crystal & case & method & remark & result \\
\hline
a shorted capacitor of polar (Pca21) Hf0.5Zr0.5O2 (001) between TaC(110) electrodes & 8 cation planes thick, ordered alloy, rock-salt TaC strained to fit the film, abrupt single-domain model, polarization counted from cubic fluorite & PBEsol with a finer k-mesh on r²SCAN+rVV10 geometries & the same calculation in r2SCAN+rVV10 missed its lab check; includes any change in the interface's bonding & ferroelectric modulation of the electron barrier height (polarisation away from minus towards the electrode) 1.19 eV \\
zero-bias junction of FE Hf$_{0.5}$Zr$_{0.5}$O$_2$(001) (Pca2_1) with Ti-terminated TiN(111) on both sides & 8 cation planes thick, ordered alloy, rock-salt TiN strained to fit the film, abrupt single-domain model, polarization counted from cubic fluorite, with Ta in place of the metal of the electrode's first plane at its top interface, at the top electrode & r²SCAN+rVV10 & this method missed its lab check; includes any change in the interface's bonding & ferroelectric modulation of the electron barrier height (polarisation away from minus towards the electrode) -0.35 eV; effective screening length of the electrodes -0.029 Å \\
short-circuited Pt(111)/wurtzite Al$_{0.67}$Sc$_{0.33}$N(0001)/Pt(111) capacitor & 8 cation planes thick, ordered alloy with zigzag chains of the rarer cation, fcc Pt strained to fit the film, abrupt single-domain model, with Nb in place of the metal of the electrode's first plane at its top interface, at the top electrode & PBEsol on r²SCAN+rVV10 geometries & the same calculation in r2SCAN+rVV10 missed its lab check; an electrode reconstructed; includes any change in the interface's bonding & ferroelectric modulation of the electron barrier height (polarisation away from minus towards the electrode) -0.76 eV \\
zero-bias MIM junction of FE HfO$_2$(001) (Pca2_1) with W(110) on both sides & 8 cation planes thick, bcc W strained to fit the film, abrupt single-domain model, polarization counted from cubic fluorite, with 1 O added for each outermost cation at its top interface, at the bottom electrode & r²SCAN+rVV10 & this method missed its lab check; includes any change in the interface's bonding & ferroelectric modulation of the electron barrier height (polarisation away from minus towards the electrode) -0.56 eV; effective screening length of the electrodes -0.044 Å \\
FE Hf$_{0.5}$Zr$_{0.5}$O$_2$(111) (Pca2_1) between (111)-oriented iridium plates with no voltage across them & 6 cation planes thick, ordered alloy, fcc Ir strained to fit the film, abrupt single-domain model, polarization counted from cubic fluorite, with 1 O added for each outermost cation at its top interface, at the top electrode & TASK on r²SCAN+rVV10 geometries & the same calculation in r2SCAN+rVV10 missed its lab check; includes any change in the interface's bonding & ferroelectric modulation of the electron barrier height (polarisation away from minus towards the electrode) 0.18 eV \\